r2SCAN meta-GGA gives Ca3SbN (Pm-3m) a formation energy per atom of -1.30 eV/atom.
r2SCAN meta-GGA gives CsSiON (Pca21) a formation energy per atom of -1.78 eV/atom.
r2SCAN meta-GGA gives orthorhombic Rb$_{3}$AuSn$_{4}$ (Pmmn) a formation energy per atom of -0.39 eV/atom.
r2SCAN meta-GGA predicts that hexagonal BaAgSn (P6$_{3}$/mmc) has a formation energy per atom of -0.53 eV/atom.
r2SCAN meta-GGA predicts that hexagonal LiAuSn (P6$_{3}$/mmc) has a formation energy per atom of -0.43 eV/atom.
r2SCAN+rVV10 predicts that rhombohedral LiAs$_{4}$O$_{6}$Cl (R-3m) has a formation energy per atom of -1.22 eV/atom.
r2SCAN+rVV10 predicts that monoclinic K$_{2}$Ti$_{5}$O$_{8}$N$_{2}$ (C2/m) has a formation energy per atom of -2.81 eV/atom.
r2SCAN meta-GGA predicts that tetragonal Fe$_{2}$Ir (I4/mmm) has a formation energy per atom of -0.17 eV/atom.
HSEsol gives monoclinic ordered ZrI$_{1.25}$Br$_{0.75}$ (Cm) a formation energy per atom of -1.24 eV/atom.
HSE06 hybrid DFT predicts that hexagonal K$_{3}$P (P6$_{3}$/mmc) has a formation energy per atom of -0.24 eV/atom.
GGA-PBE gives alpha-LiGaO$_{2}$ a formation energy per atom of -1.95 eV/atom.
r2SCAN+rVV10 gives monoclinic InSiSe$_{3}$ (P2$_{1}$/c) a formation energy per atom of -0.56 eV/atom.